hydroxylated (101) face of α-cristobalite SiO2 with 4.9 OH nm⁻² present as single silanols, band of the O-H stretch of weakly hydrogen-bonded OH bonded to Si (one mode per cell) at the reacting site after the step O-H* + Hf(MeCp)2Me(OMe) → O-Hf(MeCp)2Me* + MeOH, slab model with a cell area of 1.6 nm²; rev-vdW-DF2 (remark: such values missed their lab check in r2SCAN+rVV10; the product may have lower forms); harmonic frequency 3596 cm⁻¹
o-hafnium dioxide (space group Pca2_1, No. 29), zirconium-for-hafnium substitution neighboring a scandium-for-hafnium substitution, charge 0, spin 1/2, about C1 symmetry, nucleus: Sc with 7 O at 2.11 to 2.30 Å, part of the defect, 2.16 Å from the atom with the most spin; HSE06 hybrid DFT (remark: not checked against measurements; the electron may be partly the host's own); eQV_zz/h at the ⁴⁵Sc nucleus 9.45 MHz; quadrupole asymmetry parameter 0.71